DFT results

rock-salt PbSe, Ta interstitial (Taᵢ); HSE06 (remark: this charge state isn't settled); dNN(Ta–Se) at q = +5 2.43 angstrom; dNN(Ta–Se) at q = +4 2.49 angstrom